[HSE06] tetragonal Cs2PdCl4 (space group #123): calculated VBM–CBM gap = 3.4 eV
[HSE06] Cu2GaBSe4 (space group I-4): calculated VBM–CBM gap = 2.1 eV